At the PBE level, Eu2TiO3Br (P4/nmm) shows a maximum local moment m_max of 6.67 μ_B, a saturation magnetization of 0.09 T and an abs(P(EF)) of 80 %.

According to PBE, MoMn2B4 (Immm) has a maximum local moment m_max of 1.67 μ_B, a saturation magnetization of 0.68 T, an abs(P(EF)) of 44 % and an energy advantage of parallel spin alignment over the best alternative arrangement of 26 meV per magnetic atom.